First-principles data

formula  symmetry  functional  result
monoclinic Mn3Na2Cl8  #12  r2SCAN+U  hole mass (at 7° from c) 7.6 m_e; hole mass (at 7° from the normal to the bc plane) 23 m_e; hole mass (along b) 30 m_e
RbAm2SbS8  Cm  hybrid DFT (HSE06)  theoretical band gap 0.1 eV